Simulation summary

Formula & Case & Functional & Remark & E(solute at its as-cleaved free-surface site) − E(solute on a substitutional site in bulk Mo) [eV] \\
\hline
Mo (bcc) sigma-5 (310)[001] symmetric tilt boundary containing Ge & one solute per 0.78 nm² of boundary area & r2SCAN & not checked against measurements & -2.17 \\